Simulation summary

## PbZnSeTe in P3m1
GW (G0W0@PBE) results
computed band gap: 1.02 eV

## rock-salt LiCl in Fm-3m, +1.6% biaxial strain in the (110) plane
PBE results
computed band gap: 6.06 eV
measured: unstrained LiCl (rock salt, Fm-3m): band gap 9.4 eV (mostly low-temperature values)

## tetragonal Al$_3$Ti$_2$N$_3$O$_4$ in I$\bar{4}$m2, #119
LAK results
computed band gap: 0.00 eV

## tetragonal ordered Mg$_{0.5}$Cd$_{0.5}$Te in I$\bar{4}$2d, #122, ε_[001] = +3%, uniaxial
PBE0 results
computed band gap: 2.96 eV

## orthorhombic ordered Ge$_{0.875}$Si$_{0.125}$ in Cmm2, #35, +2% biaxial strain in (001), no Poisson relaxation
PBE results
computed band gap: 0.00 eV

## ruthenium, +2.25% biaxial strain in (0001), no Poisson relaxation
r2SCAN results
computed band gap: 0.00 eV
measured: unstrained Ru (hexagonal, P63/mmc): band gap 0 eV (a metal, no gap)

## GeSiO4 in Cmmm, +3% biaxial strain in the (001) plane, other dimensions held
GW (G0W0@PBEsol) results
computed band gap: 4.78 eV

## Fe4SnGe7 in Amm2, +2% biaxial strain in the (100) plane
PBE results
computed band gap: 0.00 eV

## trigonal CdZn$_5$O$_6$ in P3m1, #156, at p = 12 GPa
PBE results
computed band gap: 0.19 eV

## wurtzite zinc selenide
HSE06@PBE results
computed band gap: 2.45 eV
measured: band gap 2.83 eV (wurtzite, 300 K, direct)

## cubic ordered ZnSe$_{0.25}$S$_{0.75}$ in P$\bar{4}$3m, #215
HSEsol results
computed band gap: 2.98 eV

## MoPBr in P-6m2, at 3 GPa
optB88-vdW results
computed band gap: 0.00 eV

## orthorhombic ordered Ge$_{0.25}$Si$_{0.75}$O$_2$ in Immm, #71, biaxially strained by +1.5% in the (001) plane
r2SCAN results
computed band gap: 4.32 eV

## monoclinic IrPd$_3$Si$_4$ in Pm, #6, ε_[001] = +3%, uniaxial
PBE results
computed band gap: 0.00 eV

## rhombohedral Ga$_6$AlP$_4$As$_3$ in R3m, #160
PBEsol results
computed band gap: 0.97 eV

## Sn4SeS7, sheet
HSE06@PBE results
computed band gap: 2.17 eV

## rhombohedral NiCu$_5$Al$_2$ in R$\bar{3}$m, #166, biaxially strained by -2% in the (11$\bar{2}$0) plane
PBEsol results
computed band gap: 0.00 eV

## trigonal Au$_2$CuInSn in P3m1, #156, biaxially strained by -1.5% in the (11$\bar{2}$0) plane
revPBE results
computed band gap: 0.00 eV

## rhombohedral Mg$_2$TiGeO$_6$ in R3, #146
HSE06 results
computed band gap: 4.88 eV

## monoclinic ordered InP$_{0.625}$As$_{0.375}$ in Pm, #6, ε_[100] = +1.6%, uniaxial
LDA results
computed band gap: 0.00 eV

## Y2Sb4Te9, sheet
r2SCAN results
computed band gap: 1.22 eV

## monoclinic ordered PdGe$_{0.375}$Si$_{0.625}$ in Cm, #8
r2SCAN results
computed band gap: 0.00 eV

## trigonal Ti$_2$Sn$_3$S$_5$Se$_5$ in P3m1, #156
optB88-vdW results
remark: doubtful: the gap is so narrow that the bands may be crossed or inverted
computed band gap: 0.11 eV

## trigonal ordered In$_{0.5}$Sc$_{0.5}$N in P3m1, #156, ε_[1$\bar{1}$00] = -2%, uniaxial
PBE0 results
computed band gap: 3.14 eV